Calculated properties

Within r²SCAN-D4//ωB97X-D3(BJ), the reactant-side complex (gas-phase protolysis, Ta(CH$_{3}$)$_{3}$(OH)Cl + H$_{2}$O → Ta(CH$_{3}$)$_{3}$(OH)$_{2}$ + HCl) (singlet) (remark: not checked against measurements) is found to have an enthalpy change from the free reactants at 298 K of -22.8 kJ mol⁻¹. the product complex for the gas-phase ligand-exchange reaction VCl$_{4}$ + AlI$_{3}$ → VCl$_{3}$I + AlClI$_{2}$ (doublet) was studied in ωB97M-V//ωB97X-D3(BJ) (remark: not checked against measurements), where its enthalpy change from the free reactants at 298 K equals -57.2 kJ mol⁻¹. an intermediate of the gas-phase ligand exchange Hf(N(CH3)2)4 + AlI3 → Hf(N(CH3)2)3I + Al(N(CH3)2)I2 (singlet, with both the old and the new bonds, off the path) was studied in PBE0-D3(BJ)//ωB97X-D3(BJ) (remark: not checked against measurements), where its enthalpy change from the free reactants at 298 K equals -195.4 kJ mol⁻¹. Within ωB97M-V//ωB97X-D3(BJ), the product complex of the gas-phase ligand exchange Sn(N(CH3)2)4 + AlCl3 → Sn(N(CH3)2)3Cl + Al(N(CH3)2)Cl2 (singlet) (remark: not checked against measurements) is found to have an enthalpy change from the free reactants at 298 K of -235.6 kJ mol⁻¹. the entrance-channel complex of the gas-phase ZrCl$_{4}$ + In(CH$_{3}$)$_{3}$ → Zr(CH$_{3}$)Cl$_{3}$ + In(CH$_{3}$)$_{2}$Cl exchange reaction (singlet) was studied in PBE0-D3(BJ)//ωB97X-D3(BJ) (remark: not checked against measurements), where its enthalpy change from the free reactants at 298 K equals -31.0 kJ mol⁻¹. Within ωB97M-V//ωB97X-D3(BJ), the reactant complex of the gas-phase abstraction Ir(EtCp)(CO)2 + OH → Ir(cyclo[C(CH2CH2)CHCHCHCH])(CO)2 + H2O (doublet) (remark: not checked against measurements) is found to have an enthalpy change from the free reactants at 298 K of -64.7 kJ mol⁻¹. Within PW6B95-D3(BJ)//ωB97X-D3(BJ), the product complex for the gas-phase ligand-exchange reaction HfCl$_{4}$ + GeH$_{4}$ → HfHCl$_{3}$ + GeH$_{3}$Cl (singlet) (remark: not checked against measurements) is found to have an enthalpy change from the free reactants at 298 K of 100.9 kJ mol⁻¹. Within PBE0-D3(BJ)//ωB97X-D3(BJ), the product complex of the gas-phase oxygen transfer Mo(CH2CHCHCH2)2 + N2O → MoO(CH2CHCHCH2)2 + N2 (triplet) (remark: not checked against measurements) is found to have an enthalpy change from the free reactants at 298 K of -253.1 kJ mol⁻¹.